Simulation summary

At the r²SCAN + SOC level, orthorhombic MoYC2 [Pnma, No. 62] (r²SCAN meta-GGA geometry, axes labelled c, a, b from longest to shortest) shows an average carrier speed at the Fermi level of 4.31 ×10⁵ m/s.
At the r2SCAN meta-GGA level, a Ge atom occupying a Si lattice site paired with a N atom occupying an O lattice site in quartz (SiO2) [P3221, No. 154] (charge 0, C1 symmetry, local vibrational mode: the only one, an asymmetric Si-N-Ge stretch, in a phonon gap) (remark: its lab check passed, but had no case like this) shows a harmonic frequency of 977 1/cm, a harmonic LVM frequency (defect nitrogen as ¹⁵N instead of ¹⁴N) of 953 1/cm and a harmonic wavenumber for ²⁸Si → ³⁰Si substitution at a site 1.72 Å from the N atom of the defect of 971 1/cm.
At the PBEsol ΔSCF on r²SCAN+rVV10 geometries level, an N atom (bonded to 2 C and Sn, and to In of the surface) of intact adsorbed Sn(NMe2)4 on clean surface of InGaZnO4 in the amorphous phase (adsorbed at a surface density of 0.86 × 10¹⁴ per cm²) (remark: not checked against measurements; one small patch, and a learned potential made the glass) shows a N 1s binding energy shift with respect to N bound to 2 C and one Sn in gas-phase TDMASn of 0.54 eV.
At the optB88-vdW//r²SCAN+rVV10 level, the reaction O-H* + Ru(C6H6)(chd) → O-Ru(chd)(C6H6·H)* (Ru(C6H6)(chd) = (benzene)(1,3-cyclohexadiene)ruthenium) on amorphous MoO3 slab with a surface OH density of 4.1 per nm², modeling the native oxide on molybdenum (simulation cell cross-section 1.46 nm²) (remark: not checked against measurements; one patch of a glass that a learned potential made) shows an adsorbed-product state energy with respect to the isolated reactants of -1.41 eV.
At the r2SCAN meta-GGA level, N at the Σ5 (001) twist grain boundary in fcc Rh (one solute atom per 0.72 nm²) (remark: only its sign was checked against measurements) shows a Rice-Wang embrittlement energy per solute atom, signed negative for embrittlers and positive for cohesion enhancers, solute at its lowest-energy site on either fracture surface of -1.52 eV and a segregation-induced change in ideal work of fracture per unit area, solute at its most stable site on either fracture surface of -0.34 J/m^2.
At the HSE06-D3(BJ) on r²SCAN+rVV10 geometries level, a parallel bilayer of WSi2N4 on MoSi2N4 in AbBcBbA AbBcBbA stacking (atomic planes listed from the bottom, A/B/C for anions, layers strained to share one in-plane unit cell) (remark: not checked against measurements; sensitive to the layer spacing, which this method didn't relax) shows an energy relative to AbBcBbA BcCaCcB stacking of 90.78 meV per unit cell.
According to RPBE, a monovacancy in cubic Ni [Fm-3m, No. 225] (in the most stable geometry along its diffusion pathway) has a total magnetization change on defect formation of -0.6 μB.
At the DFT (PBEsol) level, columnar-ordered Y-substituted wurtzite AlN (Y on 16.7% of cation sites, filled columns parallel to the c axis) (monodomain state, Al40Y8N48 cell at its equilibrium lattice parameters) (remark: not checked against measurements) shows a stiffness tensor element c11 of 302 GPa, a stiffness tensor element c12 of 142 GPa, a stiffness tensor element c13 of 111 GPa, a stiffness tensor element c33 of 294 GPa and a stiffness tensor element c44 of 93 GPa.